We ran SevenNet-l3i5 (machine-learned potential) on Rb2RuBr6 in Fm-3m and found that its longitudinal speed of sound in a polycrystal is 2.055 km/s, its transverse speed of sound in a polycrystal is 1.077 km/s and its elastic Debye temperature is 110.5 K.